tetragonal Pb$_{2}$HfSnO$_{6}$ (space group P4/mmm), at a pressure of 5 GPa | DFT (PBEsol) | volume 13.3 Å3/atom
BaSrZr2O6 (space group Amm2), +0.5% uniaxial strain along [001] | SevenNet-l3i5 (machine-learned potential) | volume 15.2 Å3/atom
ordered In0.5Ga0.5SbN2 (space group P3m1), keeping the InGaAl2N4 lattice | DFT (PBE) | density of states N(E) averaged over approximately E$_{F}$ ± 0.2 eV 0.186 states/eV per atom
tetragonal Na$_{2}$Ca$_{2}$V$_{3}$O$_{10}$ (space group I4/mmm) | PBE+U | formation enthalpy -2.62 eV atom⁻¹